Simulation summary

At the HSE06 level, a (110) slab of tetragonal Ga₄NiTi₅ in No. 123 (d_slab = 7.8 Å) (remark: doubtful: it includes the strain energy of another functional's geometry) shows a surface energy of 1.75 J/m².

According to HSE12s, the (110) surface of TiCoAgAl in P4mm (16.1 Å film) (remark: doubtful: it includes the strain energy of another functional's geometry) has a surface energy of 1.43 J/m².

At the PET-MAD-S 1.6 (machine-learned potential) level, the (001) surface of SrMg4Ag2 in P42/mnm (6.8 Å film) shows a surface energy of 0.83 J/m².

According to r²SCAN, a (010) slab of orthorhombic Mo₄TaW₃ in No. 71 (d_slab = 8.9 Å) has a surface energy of 3.19 J/m².

At the r²SCAN level, a (001) slab of monoclinic CMg₂Y₆ in No. 12 (d_slab = 5.7 Å) (remark: doubtful: it includes the strain energy of another functional's geometry) shows a surface energy of 1.04 J/m².

According to r2SCAN+D3(BJ), a (101) slab of tetragonal Ba₅O₄ in No. 87 (d_slab = 9.3 Å) has a surface energy of 0.46 J/m².

At the LDA level, a (110) slab of cubic NiY₂Zn in No. 225 (d_slab = 4.8 Å) (remark: doubtful: it includes the strain energy of another functional's geometry) shows a surface energy of 1.35 J/m².

According to HSE06, a (112̄0) slab of rhombohedral CoCuNi₂ in No. 166 (d_slab = 7.4 Å) (remark: doubtful: it includes the strain energy of another functional's geometry) has a surface energy of 1.35 J/m².

According to rMS-RPBEl, a (001) slab of tetragonal AuHf in No. 129 (d_slab = 6.3 Å) (remark: doubtful: it includes the strain energy of another functional's geometry) has a surface energy of 2.66 J/m².

At the r²SCAN level, a (110) slab of tetragonal Sc₈Y in No. 139 (d_slab = 20.7 Å) shows a surface energy of 1.23 J/m².

At the EAM (force field) level, a (100) slab of monoclinic AgCu₉ in No. 12 (d_slab = 12.1 Å) shows a surface energy of 1.50 J/m².

At the optB88-vdW level, the (110) surface of TaNbMo2 in P4/mmm (9.0 Å film) (remark: doubtful: it includes the strain energy of another functional's geometry) shows a surface energy of 2.75 J/m².

At the HSEsol level, a (101̄0) slab of hexagonal Co₃Ta in No. 194 (d_slab = 8.8 Å) (remark: doubtful: it includes the strain energy of another functional's geometry) shows a surface energy of 1.23 J/m².

At the r2SCAN+D3(BJ) level, a (112̄0) slab of hexagonal C₂GaGeV₄ in No. 187 (d_slab = 5.9 Å) shows a surface energy of 3.08 J/m².

At the HSE06 level, a (111) slab of cubic In₂NZr₆ in No. 225 (d_slab = 15.4 Å) (remark: doubtful: it includes the strain energy of another functional's geometry) shows a surface energy of 1.70 J/m².

According to WC, the (001) surface of MgRuO4 in P21/c (10.0 Å film) (remark: doubtful: it includes the strain energy of another functional's geometry) has a surface energy of 1.21 J/m².